[r2SCAN with HSE06 band edges] zircon-type ZrSiO4, carbon interstitial (C(i)) (remark: a lower state may be missing): zero-phonon transition energy for electron capture by the q = +2 defect = 3.28 eV, E_rel (e⁻ capture at q = +2) = 1.24 eV, mean phonon energy ħω for electron capture at q = +2 = 117 meV, lower-bound estimate of the Huang–Rhys parameter S for electron trapping in charge state +2 = 10.6, classical barrier for nonradiative electron capture in the +2 charge state = 0.84 eV, full width at half maximum of the emission band at 300 K for electron capture at charge +2 = 0.91 eV
[DFT-HSE06] ordered Ga0.125Al0.875N (Cm, no. 8), gadolinium substituting for aluminum (Gd(Al)), ordered alloy, Wyckoff position 2a, coordinated by 4 N at an average distance of 1.90 Å: zero-phonon transition energy for electron capture by the q = +1 defect = 5.01 eV, E_rel (e⁻ capture at q = +1) = 0.72 eV, mean phonon energy ħω for electron capture at q = +1 = 67 meV, lower-bound estimate of the Huang–Rhys parameter S for electron trapping in charge state +1 = 10.7, classical barrier for nonradiative electron capture in the +1 charge state = 6.38 eV, peak emission energy Eem for electron capture at charge +1 (if radiative) = 4.29 eV
[DD-RSH-CAM] rhombohedral Bi2Se3 (R-3m), Nb on Bi's site (remark: this method missed its lab check on levels): zero-phonon line (ZPL) for hole capture at q = +1 = 0.52 eV, relaxation energy E_rel (hole capture, initial charge +1) = 0.20 eV, mean energy of the phonons coupled to hole capture by a centre of charge +1 = 20 meV, lower limit on the Huang–Rhys factor for hole capture by a center of charge +1 = 10.2, classical barrier for nonradiative hole capture in charge state +1 = 0.12 eV, emission peak energy for radiative hole capture in charge state +1 = 0.32 eV
[DD-RSH-CAM] ordered Ga0.875Al0.125As (F-43m, no. 216), tungsten interstitial (W(i)), alloy with an ordered atomic arrangement (remark: a lower state may be missing; this method missed its lab check on levels): zero-phonon line (ZPL) for hole capture at q = 0 = 0.94 eV, relaxation energy E_rel (hole capture, initial charge 0) = 0.16 eV, mean energy of the phonons coupled to hole capture by a centre of charge 0 = 22 meV, lower limit on the Huang–Rhys factor for hole capture by a center of charge 0 = 7.3, classical barrier for nonradiative hole capture in charge state 0 = 0.91 eV, emission peak energy for radiative hole capture in charge state 0 = 0.77 eV